Simulation summary

| Crystal | Case | Functional | Remark | Result |
|---|---|---|---|---|
| hydroxylated monoclinic ZrO2(-111), with 4.5 bridging OH per nm² | reaction O-H* + Mo(NtBu)2(NMe2)2 → O-Mo(NtBu)2(NMe2)* + HNMe2 (Mo(NtBu)2(NMe2)2 = bis(tert-butylimido)bis(dimethylamido)molybdenum), 1.33 nm² cell, gas at 10 Pa | transition-state theory on rev-vdW-DF2//r2SCAN+rVV10 | this method missed its lab check on sticking probabilities; a lower path may exist | log10 of the reaction probability per impingement at T = 250 °C -1.9 |
| indium zinc oxide (amorphous, 1 In per 3 Zn) | H atom (of a hydroxyl; nearest O at 1.060 and 1.33 Å; its O has Zn at 1.95 Å (which has 4 O), In at 2.21 Å (6 O), In at 2.21 Å (5 O)) at interstitial H (charge -1; as a hydroxyl; nearest metals Zn at 2.2 Å, In at 2.4 Å, Zn at 2.5 Å, In at 2.6 Å and Zn at 2.6 Å) | r2SCAN meta-GGA | such values missed their lab check, which had only other elements; a learned potential made the glass; it may ionize in a larger cell; metals trap two of the electrons, and in HSE06 such forms are almost never as stable as charge +1; includes a lasting rearrangement of the glass | ²H quadrupole coupling constant C_Q 0.093 MHz; η$_{Q}$ 0.15 |
| substitutional Mn on Ni sites at the (110) twin boundary of MnP-type NiSi | substituting on the most open Ni site, one solute atom per 0.68 nm² | r2SCAN meta-GGA | not checked against measurements | segregation energy relative to a substitutional site in bulk NiSi (negative = favorable segregation) -0.04 eV |
| Cl-adsorbed Cu(110) (θ = 16.7 Cl/nm², initially adsorbate-free surface) | 0.72 nm² cell | r2SCAN+rVV10 | a rebuilt layer, which a real surface needn't reach; from a provisional projection | average ICOHP per intact Cu–Cu back bond before the surface is modified, for a lifted surface Cu that goes on to bind 3 added Cl -0.94 eV; ⟨ICOHP⟩ of intact backbonds to Cu after modification (lifted surface Cu bound to 3 added Cl) -0.50 eV |
| a-SiO$_{2}$ (4.1 OH/nm²) | C atom (in C7H6O; bonded to H and 2 C; one of 5 alike) of reacted benzaldehyde (inserted into a surface Si-O bond), coverage 0.69 per nm² | PBEsol ΔSCF on r2SCAN+rVV10 geometries | not checked against measurements; one small patch, and a learned potential made the glass; the surface is metastable, as it has a lower form; other products may be lower | core-level C 1s binding-energy shift (relative to C bonded to H and 2 C in gaseous benzaldehyde, 1.39 and 1.39 Å from its heavy neighbours) -0.65 eV |
| OSiO_ads → SiO_ads + O_ads on aluminum-terminated theta-phase CuAl$_{2}$(001) | - | harmonic transition-state theory on rev-vdW-DF2 | this method missed its lab check on barriers | log10 of the site-normalized backward rate constant in s⁻¹ at unit coverages, 300 °C 5.9 |
| alpha-Al$_{2}$O$_{3}$ | Au at an interstitial site, net spin 0 μB at charge +1 and 1 μB at charge 0, in a metastable form at charge +1 | r2SCAN meta-GGA | one charge is never the lowest (negative U); such barriers missed their lab check, and real ones can be far lower | Marcus barrier for electron capture in charge state +1 0.26 eV; Marcus-theory energy barrier to hole capture, initial charge 0 1.95 eV |
| aqueous [La(C2H4NO2)(H2O)8]²⁺ | tricapped trigonal prismatic, singlet, ligand bound by 1 carboxyl O; ligand, in any protonation state: glycinate | ωB97M-V/SMD//B3LYP-D4 with no outer waters | - | La charge in Knizia's intrinsic atomic orbital scheme 1.71 e; intrinsic atomic orbital charge on the glycinate ligand -0.58 e; average net charge per water ligand from IAO population analysis 0.11 e; intrinsic atomic orbital (IAO) charge of the most positive hydrogen 0.426 e |
| ionization of [Mn(NH$_{2}$OH)(H$_{2}$O)$_{5}$]²⁺ in water to H⁺ and the conjugate base [Mn(NH$_{2}$OH)(OH)(H$_{2}$O)$_{4}$]⁺ | ligand, in any protonation state: hydroxylamine | ωB97M-V/SMD//B3LYP-D4 with 12 explicit outer waters | this method missed its lab check; the method's mean absolute error on like measurements is 1.6 log units | dissociation constant (pKa, 25 °C) 7.6; standard-state reaction Gibbs free energy (25 °C) 43.5 kJ/mol |
| In$_{2}$O$_{3}$ with an amorphous structure | In atom (bonded to 5 O; 2.91 Å from the defect) at interstitial H (charge -1; as a hydroxyl; nearest metals In at 2.6 Å, In at 2.7 Å, In at 2.8 Å, In at 2.9 Å and In at 2.9 Å) | LAK on r2SCAN geometries | such values missed their lab check, which had only other elements; a learned potential made the glass; it may ionize in a larger cell; metals trap two of the electrons, and in HSE06 such forms are almost never as stable as charge +1; includes a lasting rearrangement of the glass | nuclear quadrupole interaction constant C_Q(¹¹⁵In) 157 MHz |
| amorphous In-Ga-Zn oxide (In:Ga:Zn = 3:2:1) | O atom (neighbours Ga at 1.92 Å (which has 5 O), In at 2.09 Å (5 O), In at 2.16 Å (6 O), In at 2.47 Å (5 O); 3.69 Å from the defect) at an O vacancy (charge +2; the missing O was bonded to 2 In and 2 Ga; nearest metals In at 2.2 Å, Ga at 2.2 Å, Ga at 2.3 Å, In at 2.4 Å and In at 3.0 Å) | HSE06 on r2SCAN geometries | such values missed their lab check; a learned potential made the glass; includes a lasting rearrangement of the glass | ¹⁷O C_Q 3.32 MHz; η$_{Q}$ 0.62 |
| Ru$_{2}$Al$_{3}$(110) (Os$_{2}$Al$_{3}$ structure type) with a single O atom adsorbed per surface supercell | 155 Å² surface cell | r2SCAN meta-GGA | - | mean length of the Al–O bonds joining the added atoms to the substrate 1.78 Å; mean length of the Ru–O bonds joining the added atoms to the substrate 2.14 Å |